Calculated properties

amorphous InGaZnO₄ with an amorphous SiO₂ overlayer (model #2), O atom (bonded to 1 N at 1.45 Å, 1 Ga at 1.97 Å and 1 In at 2.13 Å; bonded to the added N; 1.6 Å into the amorphous InGaZnO4 from the interface) at an O vacancy with added N (charge +1; 2.2 Å into the amorphous InGaZnO4 from the interface) in a stack / PBEsol ΔSCF on HSE06 geometries (remark: atoms' shifts narrowly missed their lab check; one small model of the interface; includes a wider rearrangement of the stack; atoms move off their sites) / O 1s core-level shift with respect to the mean binding energy in the interior of a-InGaZnO₄ without the defect: 1.34 eV / initial-state O 1s CLS vs. the mean line of the defect-free a-InGaZnO₄ interior: 0.98 eV / final-state contribution to the O 1s core-level shift relative to the mean line inside defect-free amorphous InGaZnO₄: 0.36 eV
non-crystalline In–Ga–Zn oxide with [In]:[Ga]:[Zn] = 2:3:1, In atom (bonded to 6 O at 2.07 to 2.27 Å), defect-free, melt-quenched sample 3 / LAK on r²SCAN geometries (remark: such values missed their lab check, which had only other elements; a learned potential made the glass) / C_Q(¹¹⁵In): -77 MHz
α-GeSe, Cd_Ge center / r²SCAN+rVV10 with HSE06 band edges / most positive stable charge state: 0.00 e
4H-SiC, Mo_Si center, 4H, Si(k) site, charge state +1, 1 unpaired electron, free-carrier scattering neglected, defect concentration 1×10²⁰ cm⁻³, directionally averaged / HSE06 (partly with r²SCAN force constants) + T-matrix and Boltzmann transport (remark: the same calculation in r2SCAN missed its lab check on dopants that give free carriers; the defect's scattering is probably a little low; leaves out scattering by the defect's spin or reorientation; rough, as its electronic state depends on the k-points; the force constants are rough) / lattice thermal conductivity κ_L at 300 K including only the force-constant perturbation of the defect: 259 W/(m K)
Me-amd(ads) → CH₃NC(CH₃)NCH₂(ads) + H(ads) on CoSi₂(110) with Co/Si termination, Me-amd: N,N'-dimethylacetamidinate / harmonic transition-state theory on RPBE//rev-vdW-DF2 / log10 of the forward rate coefficient in s⁻¹ at 200 °C: 2.5 / log10 of the forward rate coefficient in s⁻¹ at 300 °C: 4.2 / log10 of the forward rate coefficient in s⁻¹ at 400 °C: 5.4 / lg(k_rev/s⁻¹) at 300 °C, site-normalised, unit coverages: 3.2
amorphous Ga-Zn-O with Ga:Zn = 5:1, Ga atom (bonded to 4 O; 2.82 Å from the defect) at an O vacancy (charge 0; the missing O was bonded to 3 Ga and 1 Zn; nearest metals Ga at 1.4 Å, Ga at 1.8 Å, Zn at 2.6 Å, Ga at 2.8 Å and Ga at 3.5 Å) / LAK on r²SCAN geometries (remark: such values missed their lab check; a learned potential made the glass; includes a lasting rearrangement of the glass) / C_Q(⁷¹Ga): 23.7 MHz
Ni(iPr-dad)2 adsorbed on Al/Ni-terminated NiAl(110) precovered with 21.9 Ni per nm², 1.64 nm² cell, iPr-dad: 1,4-diisopropyl-1,4-diazabutadiene / rev-vdW-DF2 / minimum adsorbate–surface N–Ni distance: 1.92 Å / minimum adsorbate–surface C–Ni distance: 2.00 Å / minimum adsorbate–surface H–Ni distance: 1.81 Å / length of the longest C-C bond within the adsorbed species: 1.53 Å / max. Ni-N bond length (adsorbate): 2.04 Å / max. C-N bond length (adsorbate): 1.52 Å
4H-SiC with SiO₂ films on its polar faces, O atom (bonded to 2 Si at 1.59 to 1.64 Å with an angle of 168°; 2.8 Å from the defect's centre; 2.6 Å into the amorphous SiO2 from the interface at the Si face (0001) of 4H-SiC) at a Si dangling bond (backed by three C) with added SH (charge 0; 0.8 Å into the amorphous SiO2 from the interface at the Si face (0001) of 4H-SiC) in a stack / PBEsol ΔSCF on HSE06 geometries (remark: atoms' shifts narrowly missed their lab check; one small model of the interface) / O 1s binding energy shift with respect to the same atom without the defect: -0.76 eV / O 1s binding-energy shift excluding final-state screening, vs. the same atom with no defect: -0.60 eV / final-state relaxation contribution to the O 1s BE shift vs. the same atom with no defect: -0.16 eV
amorphous Ga-Zn oxide (Ga:Zn = 1:5), O atom (of a hydroxyl; neighbours Ga at 1.89 Å (which has 4 O), Zn at 1.96 Å (4 O); H at 0.988 Å; 0.99 Å from the defect) at interstitial H (charge +1; as a hydroxyl; nearest metals Ga at 2.3 Å, Zn at 2.6 Å, Ga at 2.7 Å, Zn at 2.9 Å and Zn at 3.1 Å) / r²SCAN with a full core hole (remark: such values missed their lab check; a learned potential made the glass) / E_onset(with defect) − E_onset(without defect) for the same atom's O K-edge absorption: 1.80 eV / change in oxygen K-edge X-ray absorption centroid energy from that of the same atom without the defect: 0.69 eV
subsurface oxygen occupying an interstitial position in Ir(100), O coverage of 1.7 atoms/nm², most favorable site at most 2.15 Å beneath the surface / rev-vdW-DF2 (remark: the real surface reconstructs, unlike this one) / largest shift in a host atom's position: 0.66 Å / host strain energy E_strain: 2.42 eV
a-In-Ga-Zn-O (In:Ga:Zn = 3:1:1) containing an H_i defect, sample #7, 168 atoms / DD-PBE0 + transition-state theory with r²SCAN prefactors (remark: a learned potential made the glass; the activation energy is too high, to judge by measurements) / log10 of the defect diffusion coefficient in cm²/s for charge state +1 at 100 °C: -17.4 / log10 of the defect diffusion coefficient in cm²/s for charge state +1 at 200 °C: -14.0 / log10 of the defect diffusion coefficient in cm²/s for charge state +1 at 300 °C: -11.7 / log10 of the defect diffusion coefficient in cm²/s for charge state +1 at 400 °C: -10.1
Si₂CN₄ (space group Aea2, No. 41), W_C center / r²SCAN / QTAIM charge of the W atom with the defect in the +2 charge state: 2.43 e / QTAIM charge of the W atom with the defect in the +1 charge state: 2.08 e / QTAIM charge of the W atom with the defect in the 0 charge state: 2.37 e / QTAIM charge of the W atom with the defect in the -1 charge state: 1.99 e / QTAIM charge of the W atom with the defect in the -2 charge state: 2.27 e / QTAIM charge of the W atom with the defect in the -3 charge state: 2.08 e